DFT results

| Crystal | System | Theory | Si(NH2) displacement along the outward normal at t = 5.92 fs [Å] | Si(NH2) displacement along the outward normal at t = 11.97 fs [Å] | Si(NH2) displacement along the outward normal at t = 19.59 fs [Å] | Si(NH2) displacement along the outward normal at t = 29.4 fs [Å] | Si(NH2) displacement along the outward normal at t = 40.43 fs [Å] | Si(NH2) displacement along the outward normal at t = 52.43 fs [Å] |
|---|---|---|---|---|---|---|---|---|
| β-Si3N4(10-10) covered with NH2 (4.5 nm⁻²) and NH (4.5 nm⁻²) | recoil ejection of Si(NH2) from the surface, kick along the outward normal to the group Si(NH2) as a whole, which has 3 Si-N bonds to the surface and whose Si lies 2.23 Å below the highest atom, 1.32 nm² cell at 0 K, one trajectory after a recoil of 18.95 eV | r2SCAN molecular dynamics | 0.530 | 1.01 | 1.50 | 2.01 | 2.52 | 3.03 |